Simulation summary

r²SCAN+rVV10 run on a-HfO₂ with 6.7 F/nm², MoO2Cl2 adsorbed on a full inhibitor layer of butanethiol (bound by BuSH + F* → C4H9S* + HF; 4.2 per nm²), less one molecule per cell,, surface cell area 1.19 nm² (remark: one patch of a glass that a learned potential made; the slab has a lower form) finished: minimum O(molecule)–Hf(surface) distance = 2.49 angstrom, minimum Mo(molecule)–F(surface) distance = 2.17 angstrom, precursor Mo height above the top non-hydrogen atom of the undisturbed layer = -2.7 angstrom, net molecular charge in the adsorbed state (Bader partitioning) = -0.08 e